compound	symmetry	system	theory	volume [Å3/atom]
YScLu4Ta2O14	C2/m	-	PBEsol	12.4
Fe$_2$CuPt	#123	-	MACE-MPA-0 (machine-learned potential)	13.1
B$_7$P$_2$As$_3$Sb$_2$	#160	+3.6% biaxial strain in the (11-20) plane	PBEsol	15.0
TlMgAlCl$_6$	#149	-	PBEsol	26.7
CdZn2S3	I-4m2	-1.5% biaxial strain in the (001) plane	vdW-DF-cx	21.5
NiAuSn$_4$	#123	-	SOGGA	22.0
PbHgS$_2$	#12	-	r2SCAN+rVV10	23.3
Mn$_6$InGaC$_2$	#225	+1% uniaxial strain along [001]	r2SCAN	13.1
Cu$_2$HgSnSe$_2$Te$_2$	#42	+0.5% uniaxial strain along [010]	HSE06	27.7
zinc-blende SiGe	#216	at 3 GPa	WC	20.7
zinc oxide (ZnO)	#186	-	MACE-MPA-0 (machine-learned potential)	12.4
ZrNiSi	#12	-	HSE03	14.9
cubic perovskite BaMoO$_3$	#221	-1% uniaxial strain along [001]	OFR2	13.0
WVS₃Se	No. 156	-	r2SCAN+D3(BJ)	18.3
KNaIn$_2$Si$_2$	#99	-	optB86b-vdW	26.5
MgCdS$_2$	#160	+1% uniaxial strain along [0001]	LDA	22.9